Compound & System & Method & Remark & ⁶⁷Zn NMR quadrupolar coupling parameter C_Q [MHz] & Electric-field-gradient (EFG) asymmetry η \\
\hline
amorphous InGaZnO4 of low density (5.24 g/cm³) & Zn atom (neighbours O at 1.86 and 1.99 Å; H at 1.63 and 1.87 Å; nearest metal Zn at 2.84 Å; 1.63 Å from the defect) at an O vacancy holding two H (charge 0; as two H on metals; the missing O was bonded to 2 Ga and 1 Zn; nearest metals Zn at 1.7 Å, Ga at 2.0 Å, Ga at 2.7 Å, Zn at 2.8 Å and Zn at 3.5 Å) & r2SCAN & such values missed their lab check; a learned potential made the glass; includes a lasting rearrangement of the glass & 34.1 & 0.59 \\